We ran r2SCAN+rVV10 on monoclinic C₂₀H₂₂N₂O₁₀S₂Zn (C2/m, #12) and found that its average partial charge on nitrogen by Bader partitioning is -1.34 e, its average partial charge on hydrogen by Bader partitioning is 0.28 e, its average partial charge on zinc by Bader partitioning is 1.41 e, its average partial charge on carbon by Bader partitioning is 0.09 e, its average partial charge on oxygen by Bader partitioning is -1.35 e and its average partial charge on sulfur by Bader partitioning is 3.38 e.